Computed values

When Ba3Cu2Zn2Sb4 (P-3m1, no. 164) is calculated with r2SCAN+rVV10, the reflectance trough wavelength is 460 nm and the dip reflectance is 39 %.

When Ag3TeS3 (P21/m, no. 11) is calculated with DFT-r2SCAN, the reflectance trough wavelength is 670 nm and the dip reflectance is 28 %.

We ran DFT-r2SCAN on BaSrPd2As4 (Amm2, no. 38) and found that its reflectance trough wavelength is 440 nm and its dip reflectance is 32 %.

When Ti3CuAl3Ge2 (P-62m) is calculated with DFT-r2SCAN, the reflectance trough wavelength is 570 nm and the dip reflectance is 46 %.

When LaAuPb (P63/mmc) is calculated with DFT-r2SCAN, the reflectance trough wavelength is 420 nm and the dip reflectance is 41 %.

We ran DFT-r2SCAN on YMgPtAg (F-43m, no. 216) and found that its reflectance trough wavelength is 420 nm and its dip reflectance is 29 %.

When LaIrSi (P213, no. 198) is calculated with DFT-r2SCAN, the reflectance trough wavelength is 400 nm and the dip reflectance is 43 %.

We ran DFT-r2SCAN on MgCuSn (P63mc, no. 186) and found that its reflectance trough wavelength is 680 nm and its dip reflectance is 42 %.

We ran DFT-r2SCAN on La2ZnO2 (I4/mmm, no. 139) and found that its reflectance trough wavelength is 600 nm and its dip reflectance is 20 %.

We ran DFT-r2SCAN on Sr2NiAgP2 (P-6m2, no. 187) and found that its reflectance trough wavelength is 690 nm and its dip reflectance is 24 %.

We ran DFT-r2SCAN on Ca2NiGa7 (P-4m2, no. 115) and found that its reflectance trough wavelength is 470 nm and its dip reflectance is 57 %.

When Ni2AsSe2 (P63/mmc, no. 194) is calculated with r2SCAN+rVV10, the reflectance trough wavelength is 740 nm and the dip reflectance is 51 %.

When Y4PtAsTe2 (P2/m) is calculated with r2SCAN+rVV10, the reflectance trough wavelength is 710 nm and the dip reflectance is 19 %.

We ran r2SCAN+rVV10 on PtRh3Se8 (C2/m, no. 12) and found that its reflectance trough wavelength is 740 nm and its dip reflectance is 45 %.

We ran r2SCAN+U on CuPt3O6 (Cmmm, no. 65) and found that its reflectance trough wavelength is 520 nm and its dip reflectance is 30 %.

We ran DFT-r2SCAN on ZrTi3C2Sb2 (P3m1, no. 156) and found that its reflectance trough wavelength is 480 nm and its dip reflectance is 40 %.

We ran r2SCAN+rVV10 on Ag5AuTe4 (C2/m) and found that its reflectance trough wavelength is 700 nm and its dip reflectance is 38 %.

We ran DFT-r2SCAN on Ti2Ni9Cu (P4/mmm, no. 123) and found that its reflectance trough wavelength is 520 nm and its dip reflectance is 62 %.

When La2NiAu (Pmn21, no. 31) is calculated with DFT-r2SCAN, the reflectance trough wavelength is 480 nm and the dip reflectance is 53 %.

We ran DFT-r2SCAN on Y2Zn4GaAl3 (P-4m2) and found that its reflectance trough wavelength is 420 nm and its dip reflectance is 54 %.

When TiSnSe2 (P63/mmc, no. 194) is calculated with DFT-r2SCAN, the reflectance trough wavelength is 420 nm and the dip reflectance is 30 %.

When Mg3Zn7Ga2 (R-3m, no. 166) is calculated with DFT-r2SCAN, the reflectance trough wavelength is 580 nm and the dip reflectance is 78 %.

We ran DFT-r2SCAN on V4Re (R-3m, no. 166) and found that its reflectance trough wavelength is 420 nm and its dip reflectance is 53 %.

We ran DFT-r2SCAN on SrYbZn2O2S2 (P3m1) and found that its reflectance trough wavelength is 520 nm and its dip reflectance is 11 %.

We ran DFT-r2SCAN on Y6PtSe5 (C2/m, no. 12) and found that its reflectance trough wavelength is 420 nm and its dip reflectance is 18 %.

We ran DFT-r2SCAN on BaPtCu (P-6m2, no. 187) and found that its reflectance trough wavelength is 690 nm and its dip reflectance is 38 %.

We ran DFT-r2SCAN on L12 WCo3 and found that its reflectance trough wavelength is 400 nm and its dip reflectance is 63 %.

We ran DFT-r2SCAN on GdPt (Pnma, no. 62) and found that its reflectance trough wavelength is 680 nm and its dip reflectance is 42 %.

We ran DFT-r2SCAN on B2 YZn and found that its reflectance trough wavelength is 390 nm and its dip reflectance is 46 %.

We ran DFT-r2SCAN on Ca2PtAl3 (P63/mmc) and found that its reflectance trough wavelength is 520 nm and its dip reflectance is 50 %.

We ran r2SCAN+rVV10 on Sr5Ag2N (Fmmm, no. 69) and found that its reflectance trough wavelength is 550 nm and its dip reflectance is 30 %.

We ran r2SCAN+rVV10 on Fr2TlAuCl6 (Fm-3m, no. 225) and found that its reflectance trough wavelength is 470 nm and its dip reflectance is 2 %.